{"compound": "Sr2AuAg3Al4", "space_group": "P-4m2", "system": "neutral antisite Al on the Ag sublattice (5-fold site), 30-atom host supercell", "method": "DFT-PBEsol", "D(E) averaged from about 0.4 eV below to about 0.4 eV above EF [states/eV per atom]": 0.454}
{"compound": "CuZn15", "space_group": "P-6m2", "system": "Sn substitutional on Zn (site 1 of 5), 1 out of 45", "method": "DFT-HSE06", "D(E) averaged from about 0.4 eV below to about 0.4 eV above EF [states/eV per atom]": 0.172}